First-principles data

DFT-HSE06 predicts that NaLiTiF₆ [P312, No. 149] has a formation energy of -3.36 eV per atom.
rVV10 gives ordered In₀.₅Ga₀.₅Se₀.₇₅Te₀.₂₅ [Cm, No. 8] a computed gap between filled and empty levels of 0.092 eV.
DFT-HSE06 predicts that Mn₅CuGe₂ [Amm2, No. 38] has a computed band gap of 0.00 eV.
rVV10 gives ordered In₀.₅Ga₀.₅Se₀.₅Te₀.₅ [P3m1, No. 156] (remark: doubtful: it relaxed to a cell whose proportions differ from the given one's by over 8%) a computed smallest direct gap of 0.246 eV.